dissociation step *CHCCCHO → *CCCHO + *CH on the (110) facet of Mo
functional: harmonic transition-state theory on rev-vdW-DF2
remark: this method missed its lab check on barriers
base-10 logarithm of the forward reaction rate constant in s⁻¹ at 200 °C: 5.7
base-10 logarithm of the forward reaction rate constant in s⁻¹ at 300 °C: 7.0
base-10 logarithm of the forward reaction rate constant in s⁻¹ at 400 °C: 7.9
base-10 logarithm of the per-site reverse rate constant in s⁻¹ at 300 °C and unit coverages: 2.6

elementary step H2O* + * → OH* + H* on Ru(0001)
functional: harmonic transition-state theory on r²SCAN+rVV10//rev-vdW-DF2
remark: the same calculation in rev-vdW-DF2 missed its lab check on barriers
base-10 logarithm of the forward reaction rate constant in s⁻¹ at 200 °C: 4.9
base-10 logarithm of the forward reaction rate constant in s⁻¹ at 300 °C: 6.2
base-10 logarithm of the forward reaction rate constant in s⁻¹ at 400 °C: 7.1
base-10 logarithm of the per-site reverse rate constant in s⁻¹ at 300 °C and unit coverages: 0.9
log10 of the reactive uptake coefficient per gas-surface collision at T = 300 °C: -2.6